DFT results

When AlNiReLu (F-43m, No. 216) (under biaxial strain of +3.6% in the (001) plane, other dimensions fixed) is calculated with DFT-PBEsol, the average nearest-neighbour interatomic distance is 2.781 Å, the minimum distance from Al to its nearest neighbors is 2.781 Å and the longest Al–neighbour distance in the first coordination sphere is 2.781 Å.
We ran DFT-PBE on VWO4 (P2/m, No. 10) (+1.5% axial strain along [001] at fixed cross-section) and found that its average nearest-neighbour interatomic distance is 1.980 Å, its minimum distance from V to its nearest neighbors is 1.991 Å and its longest V–neighbour distance in the first coordination sphere is 2.022 Å.